Simulation summary

Within rev-vdW-DF2//r²SCAN+rVV10, the etch step (*O)2(*SiH)SiH + F2(g) → (*O)(*SiH)SiHF + *OF (F2 breaking the Si-O back bond; O inserted in two of its back bonds) on (2×1)-reconstructed Si(100) surface with each dimer atom capped by a single H (1.18 nm² surface cell) (remark: not checked against measurements) is found to have an energy change on forming the product from the separated reactants of -1.83 eV.

a pair of neutral Cu and Xe atoms in vacuum (lowest state found, referenced to the free atoms) was studied in scalar-relativistic LDA (remark: not checked against measurements), where its interaction energy at a separation of 1.3 Å equals 41.11 eV, its interaction energy at a separation of 1.4 Å equals 26.49 eV, its interaction energy at a separation of 1.5 Å equals 16.95 eV, its interaction energy at a separation of 1.6 Å equals 10.69 eV, its interaction energy at a separation of 1.8 Å equals 3.921 eV and its interaction energy at a separation of 2 Å equals 1.132 eV.

Within LAK on r²SCAN geometries, SnO2 (P42/mnm) heavily doped with Bi to 1.1×10²¹ cm⁻³ (4.17% substitution of Sn) (neutral dopants on a regular lattice, r2SCAN cell of the dopant-free crystal, SOC off) (remark: not checked against measurements; its carriers are neither clearly free nor bound) is found to have a shift of the valence band maximum on doping, referenced to the host atomic cores of -0.017 eV, a valence-band-edge spectral weight after doping of 99 %, a proportion of the VBM wavefunction residing on Bi of 0.0 % and a VBM spin splitting (minority − majority) of 0.021 eV.

Within transition-state theory with Eckart tunneling on r²SCAN-D4//ωB97X-D3(BJ), the gas-phase oxidative addition Ir(CH2CHCH2)(CO)2 + SiH2Cl2 → IrH(CH2CHCH2)(SiHCl2)(CO)2 (remark: the same calculation in ωB97M-V missed its lab check on rates; overstated, as the saddle lies below the reactants; may be far slower at low pressure) is found to have a log10(k∞/cm³ molecule⁻¹ s⁻¹) at 100 °C of -14.7, a log10(k∞/cm³ molecule⁻¹ s⁻¹) at 200 °C of -14.8, a log10(k∞/cm³ molecule⁻¹ s⁻¹) at 300 °C of -14.9 and a log10(k∞/cm³ molecule⁻¹ s⁻¹) at 400 °C of -14.9.

Mg on Ga's site in beta-Ga2O3 (C2/m) (on the Ga site with 6 O neighbours at a mean 2.00 Å, net spin 1 μB at charge 0 and 0 μB at charge -1) was studied in DD-r²SCAN (remark: this level is far from its measurements; such values missed their lab check), where its photon energy of vertical emission on electron capture at charge 0, if radiative equals 2.47 eV and its vertical absorption energy for exciting an electron from the defect at charge -1 to the conduction band equals 5.14 eV.

A random atom in a-In2O3 (pristine structure) was studied in HSE06 ΔSCF on r²SCAN geometries (remark: not checked against measurements; a learned potential made the glass), where its O 1s chemical shift with respect to the average O 1s binding energy in the defect-free film, highest of 32 sites equals 0.79 eV, its O 1s ΔBE spread (1σ over 32 sites) equals 0.35 eV, its average O 1s binding energy shift of the 13 O atoms coordinated by 3 In, with respect to the O average in the defect-free film equals -0.28 eV and its average O 1s binding energy shift of the 19 O atoms coordinated by 4 In, with respect to the O average in the defect-free film equals 0.22 eV.

Within harmonic transition-state theory on r²SCAN+rVV10//rev-vdW-DF2, the reaction Mo(PhEt)* → Mo* + PhEt* on Mo(110) precovered with 8.0 O per nm² (1.12 nm² cell, PhEt: ethylbenzene) (remark: the same calculation in rev-vdW-DF2 missed its lab check on clean surfaces' barriers; only an estimate, as no saddle converged) is found to have a log10 k_fwd (s⁻¹) at 200 °C of -9.4, a log10 k_fwd (s⁻¹) at 300 °C of -5.3 and a log10 k_fwd (s⁻¹) at 400 °C of -2.4.

Within LAK on r²SCAN geometries, an In atom (neighbours O at 2.11, 2.11, 2.17, 2.17 and 2.24 Å; nearest metal In at 3.09 Å; 2.2 Å from the defect) at an O vacancy (charge +1; the missing O was bonded to 4 In; nearest metals In at 2.0 Å, In at 2.2 Å, In at 2.3 Å, In at 3.0 Å and Ga at 3.2 Å) in amorphous indium-gallium oxide (3:1 In:Ga) (remark: not checked against measurements; a learned potential made the glass; it may ionize in a larger cell; the isotropic part lacks core polarization; this form is never the stable one in HSE06) is found to have an isotropic hyperfine interaction with the indium-115 nucleus of 332 MHz, a smallest-magnitude eigenvalue of the In-115 hyperfine matrix of 316 MHz, a principal hyperfine parameter Aii of ¹¹⁵In (second largest in magnitude) of 317 MHz and a ¹¹⁵In A-tensor principal value (largest by absolute value) of 361 MHz.

Within ωB97M-V//ωB97X-D3(BJ), gaseous CF3COMe (name: 1,1,1-trifluoroacetone) (remark: not checked against measurements) is found to have a vertical detachment energy (VDE) of the anion of 0.94 eV.

tetragonal InPd2Hf2 (No. 127) (DFT-r2SCAN optimised crystal structure) was studied in r²SCAN + Boltzmann transport with a constant mean free path (remark: not checked against measurements), where its orbital contribution to the transverse MR ratio (3-axis avg., B·λ = 100 T·nm) equals 1.6 %, its orbital contribution to the transverse MR ratio (3-axis avg., B·λ = 1000 T·nm) equals 43 %, its longitudinal orbital MR ratio [ρ(B) − ρ(0)]/ρ(0) at Bℓ = 100 T nm, three-axis mean equals 1.5 % and its longitudinal orbital MR ratio [ρ(B) − ρ(0)]/ρ(0) at Bℓ = 1000 T nm, three-axis mean equals 30 %.

Within ωB97M(2)//PBE0-D3(BJ), the gas-phase reaction Rh(acac)(C4H6) → Rh(acac) + butadiene (C4H6: butadiene, acac: acetylacetonato) (remark: not checked against measurements; a ground state's spin is unsure) is found to have a bond dissociation enthalpy, ΔH_298 of 334.2 kJ mol⁻¹.

Within r²SCAN + Landauer transport, the Σ57 (774)[1-10] symmetric tilt grain boundary in bcc Nb (remark: this method missed its lab check; may not be converged) is found to have a resistance-area product of 0.549 fΩ m², a mean electron reflection probability of 50.6 % and a ballistic Landauer conductance per unit area of 0.9226 ×10¹⁵ S/m².